- vacancy-ordered double perovskite Cs2PtBr6 [Fm-3m]: SevenNet-0 (machine-learned potential) average volume per atom 37 Å3/atom
- TaVO5 [P21/m], (010) surface, 3.7 Å film: GGA-PBE mean NN distance 1.765 angstrom, film thickness measured between the outermost atomic centers 2.192 angstrom, closest atom–atom distance 1.624 angstrom
- TiSiO4 [Cmmm]: SevenNet-l3i5 (machine-learned potential) average volume per atom 9 Å3/atom
- (100) CN2Nb4 surface [I4/mmm], t_film = 6.6 Å: GGA-PBE theoretical band gap 0.0 eV
- (0001) ilmenite CdO3Sn surface, t_film = 19.7 Å: GGA-PBE (remark: doubtful: it includes the strain energy of another functional's geometry) surface energy 0.7 J/m2
- BiGe2SbTe5 [Cm]: LAK (remark: doubtful: it includes the strain energy of another functional's geometry) mixing energy relative to Ge2Sb2Te5 and Ge2Bi2Te5 in the Cm structure 4.250 meV per atom
- GeS2Sb2Te2 [R3m], Si atom occupying a Sb lattice site (Si_Sb) (next to 3 S and 3 Te), 1-in-8 replacement: rev-vdW-DF2 cell parameter a 4.054 angstrom, cell parameter along the c axis 38.55 angstrom, ⟨d⟩ from the doped site to its 6 NNs 2.701 angstrom, ΔV/V (per-atom volumes) -1.682 %
- MnCu5 [P2/m], (001) surface, 12.7 Å film: GGA-PBE surface energy 1.3 J/m2
- In5GaN6 [P31m], (10-10) surface, 10.4 Å film: optB88-vdW conduction band minimum below the vacuum level 5.1 eV
- Ga5AlP2As4 [R3], neutral P vacancy (next to 4 Ga), 24-atom cell, from the pure elements: GGA-PBEsol formation energy 3.3 eV
- K2Rb2S4Se [Cmm2]: GGA-PBEsol (remark: doubtful: it includes the strain energy of another functional's geometry) mixing energy relative to Rb4SeS4 and K4SeS4 in the P-43m structure 3.342 meV per atom
- MoP [P6_3/mmc]: WC density of states within about 0.4 eV of the Fermi energy 0.418 states/eV per atom
- 2H-CuInO2 [P63/mmc], (11-20) surface, 6.7 Å film: GGA-PBE ionization potential (IP) 4.7 eV
- Ag4AlCu3 [Pmm2], Cd atom occupying an Ag lattice site (Cd_Ag) (next to 10 Ag and 2 Cu), 25% Cd substitution: GGA-PBEsol density of states within about 0.4 eV of the Fermi energy 0.308 states/eV per atom
- ClCrI2, isolated sheet: GGA-PBE (remark: doubtful: the cell and its end members may not have kept one structure) alloy formation energy referenced to the corresponding CrCl3 and CrI3 sheets 16.32 meV per atom
- Sb2Te3 [R-3m], isolated sheet, 2 layers thick: PBE+D3(BJ) electron band mass 0.09 m₀